Calculated properties

[PBEsol] FrLuO2 (francium lutetium oxide) in P6_3/mmc, No. 194: formation energy = -2.6 eV per atom
[RPA@r2SCAN] V2BC in Amm2, No. 38: formation energy = -0.5 eV per atom